Calculated properties

[r2SCAN ΔSCF on r2SCAN+rVV10 geometries] bare TiN (100) substrate, N atom (bonded to 2 C and Si, and to Ti of the surface) of intact adsorbed trimethyl(pyrrolidino)silane, coverage 0.86 × 10¹⁴ cm⁻² (remark: its lab check passed, but had no case like this): initial-state contribution to the substrate-referenced nitrogen 1s binding-energy shift = 1.41 eV
[r2SCAN ΔSCF on r2SCAN+rVV10 geometries] uncovered (111) face of CoSi2 with a terminal silicon–cobalt–silicon trilayer, N atom (bonded to 2 C and Ta; N-C 1.45 to 1.46 Å, N-Ta 1.98 Å) of intact adsorbed Ta(NMe2)5, coverage 0.91 × 10¹⁴ cm⁻² (remark: not checked against measurements; at best metastable, as a reacted form is lower): initial-state part of the N 1s shift (relative to N bonded to 2 C and Ta in gaseous Ta(NMe2)5, 1.45, 1.45 and 1.98 Å from its heavy neighbours, after adding the adsorbate-free surface's work function) = 2.27 eV
[r2SCAN ΔSCF] β-Si3N4 [P63/m], Bi on Si's site, charge +1, atom: N with 2 Si at 1.72 Å and 1 Bi at 2.02 Å, 2.0 Å from the defect (remark: such values missed their lab check): initial-state contribution to the N 1s core-level shift relative to the same site in the perfect crystal = 1.21 eV
[PBEsol ΔSCF on HSE06 geometries] Si3N4-covered Si(001), N atom (bonded to 3 Si at 1.74 to 1.76 Å; 5.9 Å from the defect's centre; 0.8 Å into the amorphous Si3N4 from the interface) at a Si vacancy with added 2 H (charge -1; spin moment 1 μB; 4.3 Å into the Si from the interface) in a stack (remark: atoms' shifts narrowly missed their lab check; one small model of the interface): ΔEB^initial(N 1s) vs. the same atom without the defect = -0.28 eV, N 1s chemical shift due to final-state effects, relative to the same atom in the defect-free system = 0.02 eV